Compound	Space group	Method	Remark	Mixing energy relative to Pd4CuAg and Ni4CuAg in the C2/m structure [meV/atom]
AgCuPd2Ni2	P-1	LDA	doubtful: it includes the strain energy of another functional's geometry	19.87